Within DFT-r2SCAN, the Sc-Ir-Co compound Sc2IrCo in Fm-3m (remark: doubtful: it includes the strain energy of another functional's geometry) is found to have a relative energy taking the P4/mmm atomic ordering with 67% unlike-species pairs as zero of -19.86 meV atom⁻¹.